Calculated properties

Al<sub>2</sub>In<sub>2</sub>S<sub>5</sub>O (C2) | DFT (PBEsol) | shortest distance from Al to its first shell of neighbours 2.046 Å | longest distance from Al to its first shell of neighbours 2.046 Å
ordered In<sub>0.4</sub>Al<sub>0.6</sub>As (C2) | DFT (PBE) | shortest distance from Al to its first shell of neighbours 2.477 Å | longest distance from Al to its first shell of neighbours 2.496 Å
ordered In<sub>0.5</sub>Al<sub>0.5</sub>N (Cm) | DFT (PBEsol) | shortest distance from Al to its first shell of neighbours 1.851 Å | longest distance from Al to its first shell of neighbours 1.993 Å
Al<sub>3</sub>GaZn<sub>6</sub>O<sub>12</sub> (Cm) | DFT (r2SCAN) | shortest distance from Al to its first shell of neighbours 1.760 Å | longest distance from Al to its first shell of neighbours 2.023 Å
AlGa3N2Sb2 (Cm) | DFT (PBEsol) | shortest distance from Al to its first shell of neighbours 1.926 Å | longest distance from Al to its first shell of neighbours 1.926 Å
ordered Sc<sub>0.75</sub>Al<sub>0.25</sub>N (C2/m) | DFT (PBE) | shortest distance from Al to its first shell of neighbours 2.136 Å | longest distance from Al to its first shell of neighbours 2.186 Å
Al<sub>2</sub>B<sub>4</sub>N<sub>5</sub>P (Cm) | r2SCAN+rVV10 | shortest distance from Al to its first shell of neighbours 1.743 Å | longest distance from Al to its first shell of neighbours 1.849 Å
AlInGa6P2As6 (Cm) | DFT (LDA) | shortest distance from Al to its first shell of neighbours 2.389 Å | longest distance from Al to its first shell of neighbours 2.451 Å